Simulation summary

Q: What does r2SCAN meta-GGA give for MgAu2O4 (P2_1/c, no. 14)?
A: The energy of formation is -0.85 eV/atom.